{"compound": "Ir3Rh3Pt", "space_group": "R-3, no. 148", "system": "(0001) face, 8.8 Å film", "method": "GGA-PBEsol", "work function [eV]": 5.49}
{"compound": "Pd7Cu4Ga", "space_group": "P-3m1, no. 164", "system": "(10-10) face, 11.0 Å film", "method": "r2SCAN+rVV10", "work function [eV]": 4.80}
{"compound": "Hf2RhZn", "system": "(110) film, about 9 Å thick, with Ir for the outermost Rh", "method": "GGA-PBEsol", "work function [eV]": 4.27}
{"compound": "SnCoGe", "space_group": "F-43m, no. 216", "system": "(110) face, 18.7 Å film", "method": "GGA-PBEsol", "work function [eV]": 4.58}
{"compound": "TiMnRh2", "space_group": "P4/mmm, no. 123", "system": "(110) face, 4.3 Å film", "method": "GGA-PBEsol", "work function [eV]": 4.53}
{"compound": "Au5In2", "space_group": "C2/c, no. 15", "system": "(001) face, 15.0 Å film", "method": "r²SCAN", "work function [eV]": 4.44}
{"compound": "In3Sn", "space_group": "Pm-3m", "system": "(111) surface, 5.4 Å film", "method": "DFT-LDA", "remark": "doubtful", "work function [eV]": 4.32}
{"compound": "CaYAuAg", "space_group": "F-43m, no. 216", "system": "(110) face, 7.6 Å film", "method": "vdW-DF-C09", "work function [eV]": 2.63}
{"compound": "La8PdSn2", "space_group": "C2/m", "system": "(001) surface, 12.9 Å film", "method": "HSE", "work function [eV]": 3.05}
{"compound": "Hf2Co3Al", "space_group": "P63/mmc, no. 194", "system": "(10-10) face, 13.0 Å film", "method": "AM05", "work function [eV]": 3.39}
{"compound": "GeS", "system": "N substituting for S in a sheet, 3.7% N", "method": "r²SCAN", "remark": "doubtful: a missing or small moment may come from starting with too little spin, or none", "work function [eV]": 6.11}
{"compound": "Au3Ag2", "space_group": "P4/m, no. 83", "system": "(110) face, 4.5 Å film", "method": "HSE", "work function [eV]": 4.55}